Simulation summary

interstitial H in amorphous In-Zn oxide (In:Zn = 1:3), Fermi level at the conduction band minimum, against ½H2 / DFT-r2SCAN (remark: a learned potential made the glass; not checked against measurements) / formation energy standard deviation among defect sites, charge +1: 0.23 eV
interstitial H in amorphous In-Si oxide (In:Si = 14:1), Fermi level at the conduction band minimum, against ½H2 / DD-PBE0 (remark: a learned potential made the glass; not checked against measurements; some of its traps are shallow in r2SCAN, and may ionise in a larger cell) / formation energy standard deviation among defect sites, charge -1: 0.49 eV
interstitial H in amorphous Ga-Sn oxide (Ga:Sn = 1:1), Fermi level at the conduction band minimum, against ½H2 / DFT-r2SCAN (remark: a learned potential made the glass; not checked against measurements; some of its traps are shallow in r2SCAN, and may ionise in a larger cell) / formation energy standard deviation among defect sites, charge -1: 0.44 eV
oxygen vacancy in low-density amorphous InGaZnO4 (5.24 g/cm³), EF = E_CBM, μ = ½E(O2) / HISS (remark: a learned potential made the glass; not checked against measurements) / formation energy standard deviation among defect sites, charge +2: 0.78 eV
V_O in amorphous In-Mg-O (In:Mg = 5:1 at. ratio), EF = E_CBM, μ = ½E(O2) / DFT-HSE06 (remark: a learned potential made the glass; not checked against measurements) / formation energy standard deviation among defect sites, charge +2: 0.75 eV
V_O in amorphous In-Sb-O (In:Sb = 5:1 at. ratio), EF = E_CBM, μ = ½E(O2) / DFT-HSE06 (remark: a learned potential made the glass; not checked against measurements) / formation energy standard deviation among defect sites, charge +2: 0.65 eV
V_OH defect (one H inside an O vacancy) in amorphous SnO2, EF at the conduction band edge, referenced to half the total energies of O2 and H2 / HISS (remark: a learned potential made the glass; not checked against measurements) / formation energy standard deviation among defect sites, charge +1: 0.44 eV
H at an O vacancy site in amorphous In Y oxide with In and Y in the atomic ratio 5:1, EF at the conduction band edge, referenced to half the total energies of O2 and H2 / DFT-r2SCAN (remark: a learned potential made the glass; not checked against measurements; some of its traps are shallow in r2SCAN, and may ionise in a larger cell) / formation energy standard deviation among defect sites, charge -1: 0.39 eV
an O vacancy in amorphous In-W oxide (In:W = 14:1), Fermi level at the conduction band minimum, against ½O2 / HSE06 (relaxed in HSE06) (remark: a learned potential made the glass; not checked against measurements; single trapped electrons weren't searched, and may be lower in hybrids) / formation energy standard deviation among defect sites, charge +2: 0.49 eV
O-site vacancy in amorphous quaternary In–Sn–Zn–O, In:Sn:Zn = 1:1:1, EF = E_CBM, μ = ½E(O2) / DFT-HSE06 (remark: a learned potential made the glass; not checked against measurements) / formation energy standard deviation among defect sites, charge +2: 0.81 eV
an O vacancy in amorphous In-Si-Zn oxide (In:Si:Zn = 3:1:2), Fermi level at the conduction band minimum, against ½O2 / DD-PBE0 (remark: a learned potential made the glass; not checked against measurements) / formation energy standard deviation among defect sites, charge +2: 0.64 eV
interstitial H in amorphous In-Sn-Zn oxide (In:Sn:Zn = 4:1:1), Fermi level at the conduction band minimum, against ½H2 / DD-PBE0 (remark: a learned potential made the glass; not checked against measurements) / formation energy standard deviation among defect sites, charge +1: 0.26 eV / site-to-site standard deviation of the defect formation energy (q = -1, hydride only for q = -1): 0.35 eV
interstitial Cl in amorphous In-Ga-Zn-O with an In:Ga:Zn atomic ratio of 2:1:1, EF = E_CBM, μ = ½E(Cl2) / HISS (remark: a learned potential made the glass; not checked against measurements) / formation energy standard deviation among defect sites, charge -1: 0.50 eV
single hydrogen atom at an oxygen vacancy site in amorphous In-Hf-Zn oxide, cation ratio In:Hf:Zn = 3:1:2, EF at the conduction band edge, referenced to half the total energies of O2 and H2 / DFT-HSE06 (remark: a learned potential made the glass; not checked against measurements; some of its traps are shallow in r2SCAN, and may ionise in a larger cell; at some sites another trap is over 1 eV lower) / formation energy standard deviation among defect sites, charge -1: 0.80 eV